First-principles data

Crystal  Space group  Case  Method  Remark  εs
Ba6Se3TeS2  C2/m  -  DFT-PBEsol  -  15.3
CdHfO3  R-3  on the lattice of MgHfO3  DFT-PBEsol  -  12.2
Rb2ZnGeSe4  I-42m  -3% biaxial strain in the (100) plane  DFT-r2SCAN  -  7.8
Tl2PdF6  Fm-3m, cubic  -  DFT-PBEsol  doubtful: two programs disagree under PBEsol  16.1
Mg2Na2SbP  P4mm, tetragonal  1 + 1 superlattice  DFT-PBEsol  doubtful  18.7
Al4ScSb3P2  P1, triclinic  -  DFT-PBEsol  doubtful  14.1
Al2CaSrSi2O8F2  C2, monoclinic  -1.5% biaxial strain in the (010) plane  DFT-PBEsol  -  9.6
CaAg2TiS4  I-4  -  DFT-r2SCAN  -  9.5
AgZn3InS5  P1  -  DFT-r2SCAN  -  8.9
Ca6SnS8  Fm-3m  -  DFT-PBEsol  doubtful  11.3
SrBaCl4  R-3m, rhombohedral  -  r²SCAN+D3(BJ)-ATM  -  7.2
Ba3SiS5  I4/mcm  -  DFT-PBEsol  -  16.3